DFT results

Q: What does r2SCAN give for LiSi₃N₄ (Cmc2₁)?
A: The density ρ is 2.91 g/cm3, the decomposition energy ΔEd (compound minus competing phases) is 58 meV per atom and the cohesive energy of the solid is 5.56 eV atom⁻¹.

Q: What does r²SCAN+rVV10 give for Sn₂Hg₃K₂ (R3̄m)?
A: The density ρ is 6.38 g/cm3, the decomposition energy ΔEd (compound minus competing phases) is 151 meV per atom, the cohesive energy of the solid is 1.70 eV atom⁻¹ and the density of states at the Fermi level is 0.27 per eV per atom.

Task: estimate the r2SCAN result for ReN2 (P21/c).
Answer: formation enthalpy 0.03 eV atom⁻¹

Task: estimate the r2SCAN result for O'3-sodium nickel oxide.
Answer: density ρ 4.83 g/cm3, decomposition energy ΔEd (compound minus competing phases) -24 meV per atom and cohesive energy of the solid 4.26 eV atom⁻¹
Experiment gives it a density of 4.72 g/cm³ (monoclinic low-temperature form).

Q: What does r2SCAN give for SnSr₄O₅ (P1̄)?
A: The calculated smallest valence-to-conduction band separation at the same k-point is 3.02 eV.

Task: estimate the r²SCAN+rVV10 result for SnCuOF₇ (P1̄) (remark: the magnetic order is undecided).
Answer: maximum local moment m_max 1.13 μ_B, μ0M 0.15 T, absolute DOS spin polarization at EF 45 % and energy of the lowest non-ferromagnetic order relative to the ferromagnetic state -43 meV per magnetic atom

Q: What does r²SCAN+U give for In₃NiO₆ (P1̄)?
A: The formation enthalpy is -1.65 eV atom⁻¹.

Task: estimate the r2SCAN result for PdCu₂Si (Pmmn) (NM calculation).
Answer: volume per atom 12.5 A^3/atom